First-principles data

r2SCAN run on TiGe₃ in #63 finished: compression modulus = 104 GPa
r2SCAN run on CsK3S2 in P-4m2 finished: compression modulus = 19 GPa
PET-OMat-S (machine-learned potential) run on Co₂In₃ in #164 finished: compression modulus = 97 GPa
SevenNet-0 (machine-learned potential) run on Sr₂ZrTiO₆ in #14 finished: compression modulus = 158 GPa
PET-OMat-S (machine-learned potential) run on Sc₂MnRh₃ in #164 finished: compression modulus = 135 GPa
MACE-MPA-0 (machine-learned potential) run on Mn₅Tl₂Al in #139 (remark: not the ground state; doubtful: it relaxed to a cell whose proportions differ from the given one's by over 8%) finished: compression modulus = 82 GPa
PET-OMAD-S (machine-learned potential) run on In₃Al₄AsBi₆ in #160 finished: compression modulus = 42 GPa
GAM run on CrIr in P4/mmm (remark: doubtful: a missing or small moment may come from starting with too little spin, or none) finished: compression modulus = 287 GPa
r2SCAN run on W₂CoPt in #47 finished: compression modulus = 277 GPa
PET-OMAD-S (machine-learned potential) run on In₄Al₃As₄P₃ in #160 finished: compression modulus = 64 GPa
HSE06 run on ScAgZnAl in #216 finished: compression modulus = 93 GPa
PBEsol run on Hf₄WMn₅ in #123 finished: compression modulus = 194 GPa
rev-vdW-DF2 run on Al₂TeSe in #186 finished: compression modulus = 27 GPa
HSE06 run on FePdS2 in P-6m2, on the lattice of VPdS2 finished: compression modulus = 98 GPa
vdW-DF3-opt1 run on COSe in R3m finished: compression modulus = 8 GPa
r2SCAN run on Gd₆As₂P₃Te in #12 finished: compression modulus = 80 GPa
PET-OMat-S (machine-learned potential) run on Cu6Si in P4/mmm finished: compression modulus = 129 GPa
r2SCAN run on gamma-copper(I) bromide in #216 finished: compression modulus = 50 GPa; vs experiment: bulk modulus = 38.7 GPa
EAM (force field) run on CoPt6Ni5 in Cmmm finished: compression modulus = 217 GPa
PBEsol run on Ag7Pb in Fm-3m finished: compression modulus = 102 GPa
PET-OMAD-S (machine-learned potential) run on KLiTlBi in R3m finished: compression modulus = 18 GPa
PBEsol run on KLuO₂ in #194 finished: compression modulus = 93 GPa
PBEsol run on Ag₂Ir₅ in #139 finished: compression modulus = 259 GPa
PBEsol run on HfPtGe in #62 finished: compression modulus = 195 GPa
PET-MAD-S 1.6+D3(BJ) (machine-learned potential) run on LiClF₆ in #148 finished: compression modulus = 17 GPa
r2SCAN run on Mg₂CoAl in #194 finished: compression modulus = 77 GPa
PET-OMat-S (machine-learned potential) run on CoPt3 in P4/nmm finished: compression modulus = 221 GPa
SevenNet-0 (machine-learned potential) run on TlNbF₈ in #38 finished: compression modulus = 32 GPa
PET-OMat-S (machine-learned potential) run on TaMnPd₆ in #123 finished: compression modulus = 167 GPa
vdW-DF2 run on Cd₆SSeTe₄ in #8 finished: compression modulus = 20 GPa
r2SCAN run on LuLiSn₂ in #129 finished: compression modulus = 53 GPa
r2SCAN run on ScPt₂Cd in #123 finished: compression modulus = 156 GPa